Calculated properties

Compound; Symmetry; System; Method; Remark; Result
two-atom system of uncharged Ga and Nb in free space; -; lowest state found, a positive value means Nb is the positive end of the dipole; scalar-relativistic r2SCAN; -; "μ(R = 0.7 Å) 4.28 D; μ(R = 0.8 Å) 4.64 D; μ(R = 0.9 Å) 5.56 D; μ(R = 1 Å) 5.45 D; μ(R = 1.1 Å) 5.20 D; μ(R = 1.2 Å) 4.94 D"
interstitial H in amorphous In-Ga-Zn oxide (In:Ga:Zn = 5:1:6); -; -; HSE06; "a learned potential made the glass; not checked against measurements; some of its traps are shallow in r2SCAN, and may ionise in a larger cell"; standard deviation over sites of the energy difference ΔE (hydroxyl adjacent to two trapped electrons minus hydride) at charge -1 0.42 eV
amorphous oxide with a metal composition of In:Ga:Zn = 2:1:3; -; "O atom (bonded to 1 In and 3 Zn; 3.57 Å from the defect) at interstitial H (charge -1; as a hydroxyl; nearest metals Zn at 2.3 Å, Zn at 2.4 Å, Zn at 2.5 Å, In at 2.5 Å and Zn at 2.7 Å)"; r2SCAN; "not checked against measurements; a learned potential made the glass; it may ionize in a larger cell; metals trap two of the electrons, and in HSE06 such forms are almost never as stable as charge +1; includes a lasting rearrangement of the glass; without the cell's charged background, about 0.2 eV higher per unit of positive charge; with the core hole its sign may differ"; "initial-state O 1s core-level binding energy shift relative to the O average in the defect-free film 0.20 eV; O 1s BE shift (initial state only, same atom, defective minus pristine) -0.37 eV"
N on O's site in amorphous In-Ga-Zn oxide (In:Ga:Zn = 3:1:1); -; charge +1, as N bonded to an O, with O bonded to Ga at 1.92 Å, In at 2.52 Å, and N bonded to Ga at 1.93 Å, In at 2.19 Å, In at 2.38 Å; r2SCAN; a learned potential made the glass; "d_O-N 1.507 Å; wavenumber of the highest harmonic normal mode of the defect in a frozen host 777 cm^-1; AIM charge q(O) of that atom -0.88 e; AIM charge q(N) of that atom -0.86 e"
amorphous-phase InGaZnO4; -; "O atom (neighbours Ga at 1.82 Å (which has 4 O), Zn at 1.90 Å (4 O), Zn at 2.05 Å (4 O); 2.6 Å from the defect) at interstitial H (charge -1; as H on metal; nearest metals In at 1.8 Å, In at 1.9 Å, Ga at 3.1 Å, Ga at 3.2 Å and Zn at 3.4 Å)"; r2SCAN; "such values missed their lab check; a learned potential made the glass; usually not the lowest form at this charge; includes a lasting rearrangement of the glass"; "¹⁷O quadrupolar coupling constant C_Q -3.97 MHz; asymmetry parameter η of the electric field gradient tensor 0.75"
interstitial N2 in amorphous In-Zn-O (In:Zn = 1:5); -; site beside a cavity, molecular N2 when q = 0, metal-bonded through only one N, N–Zn bond length 2.48 Å, n-type limit with EF at the CBM, vs. N2 gas; r2SCAN; "a learned potential made the glass; not checked against measurements; without dispersion; one site in one model"; formation energy in charge state 0 1.84 eV
electron-attachment-induced cleavage of vapor-phase ReO2Cl2 into neutral ReOCl2 and the atomic oxygen anion; -; -; r2SCAN-D4//ωB97X-D3(BJ); not checked against measurements; thermochemical threshold at 0 K 4.57 eV
ordered Hf0.5Zr0.5O2; Cmmm; tantalum interstitial (Ta_i); DD-RSH-CAM; -; "minimum Ta–O interatomic distance in charge state +5 1.92 Å; minimum Ta–O interatomic distance in charge state +4 1.96 Å; minimum Ta–O interatomic distance in charge state +3 1.99 Å; minimum Ta–O interatomic distance in charge state +2 2.09 Å; minimum Ta–O interatomic distance in charge state +1 2.16 Å; minimum Ta–O interatomic distance in charge state 0 2.16 Å"
substitutional Pt at the Co site 0.1 Å below the Co/Si-terminated CoSi(100) surface; -; -; r2SCAN+rVV10 on rescaled rev-vdW-DF2 geometries; "the same calculation in rev-vdW-DF2 missed its lab check on pure metals; the slab may have a lower magnetic state; the clean slab may be magnetic"; energy to replace one cobalt atom with platinum, using solid platinum and ferromagnetic solid cobalt as reservoirs -0.95 eV
vitreous SiO2; -; one Cl2 molecule, one amorphous cell, at its Si9O9 ring bottleneck, nearest atom 2.13 Å from the center in the gas-free matrix, minimum penetrant–matrix distance Cl–O 2.70 Å; transition-state theory on r2SCAN+rVV10; "not checked against measurements; a learned potential made the glass; may hold only below about 10^2 Pa; uncertain by an order of magnitude or more; a real film may be far more permeable"; log₁₀ gas permeability in mol·m/(m²·s·Pa), that cell, dilute limit, 25 °C -40.4
the aqueous cleavage of the Y-O bond of Y(OH)2(H2O)-OY(OH)2(H2O) (a cluster model of Y2O3) by HF; -; 3 further explicit waters, etchant at 1 mol/L, a path on which the metal first binds the new group; ωB97M-V/SMD//B3LYP-D4; "this method missed its lab check; includes the metal's uptake of water; the metal may hold too few waters; forms with a further bridge, which can be much lower, were left out"; "electronic energy of the entrance-channel complex relative to the separated-reactant asymptote -187.5 kJ/mol; electronic energy of the first transition state (Y-F bond formation) relative to the separated reactants -166.3 kJ/mol; ΔEel of the intermediate vs. separated reactants (scissile bond intact, new non-aqua ligand on the metal) -206.4 kJ/mol; electronic energy change from the isolated reactants to transition state 2 (Y-O bond dissociation) -163.5 kJ/mol; Eel(product complex) − Eel(separated reactants) -178.6 kJ/mol"
InCp adsorbed on hydroxylated α-Al2O3(0001), with 15.3 bridging OH per nm²; -; coverage 0.73 per nm², intact; rev-vdW-DF2//r2SCAN+rVV10; not checked against measurements; energy of adsorption, negative when adsorption is favorable -0.49 eV
HfO2:Te (Pca2₁, Te on 6.25% of cation sites); -; zero stress, one Hf30Te2O64 SQS supercell, best unconstrained minimum-energy path found for switching 32 f.u.; PBEsol; not checked against measurements; ferroelectric switching barrier 54.6 meV per formula unit
zinc-blende InAs; -; copper interstitial (Cu_i), 1E20 defects/cc, defect charge +1, free-carrier scattering off; r2SCAN + T-matrix and Boltzmann transport; "this method missed its lab check on dopants that give free carriers; the defect's scattering is probably a little low; the host's gap nearly or wholly closes in this functional"; LTC at 300 K with the defect modelled as massless and altering only the interatomic force constants 17.4 W/mK
reaction of H3O⁺(aq) with the GaP model cluster Ga(OH)2(H2O)-PH2 that hydrolyzes the Ga–P bond; -; with 2 extra water molecules treated explicitly, 1 mol L⁻¹ etchant, via hydrolysis; LC-ωPBE-D3(BJ)/SMD//B3LYP-D4; "this method missed its lab check; the metal has fewer neighbors than in many solids, so may react far more easily than its film; the metal may hold too few waters; ωB97M-V's barriers on metals are below measured ones"; "overall free-energy barrier ΔG‡ (25 °C, largest climb from the reactants or any earlier minimum) 55.5 kJ/mol; log₁₀(k_TST/s⁻¹) per bond (25 °C, [etchant] = 1 M) 3.1"
a free-standing (-111) film of 5 cation layers cut from monoclinic (P21/c) HfO2; -; with 2 H2O taken up on each face per 44 Å² cell; LDA on r2SCAN+rVV10 geometries; the same calculation in r2SCAN+rVV10 missed its lab check; "surface formation energy (mean of both faces, relative to the crystal and free H2O at 0 K) 0.1 J/m^2; ΔE per adsorbed H2O with respect to the clean film (negative when adsorption is favored) -1.739 eV"